Calculated properties

Formula & Symmetry & Method & Remark & Energy relative to the composition-weighted average of MgGa2SnAs4 and MgAl2SnAs4 in their I-42m forms [meV atom⁻¹] \\
\hline
MgAlGaSnAs4 & I-4 & r2SCAN+D3(BJ) & doubtful: it includes the strain energy of another functional's geometry & 0.978 \\